Computed values

HfIrPt (Cmcm) / r²SCAN / field gradient Vzz (Hf): 6.81 ×10²¹ V/m² / field gradient's asymmetry (Hf): 0.68 / quadrupole coupling size (Hf): 555 MHz / highest NQR line (Hf): 113 MHz / field gradient Vzz (Ir): -13.7 ×10²¹ V/m² / field gradient's asymmetry (Ir): 0.23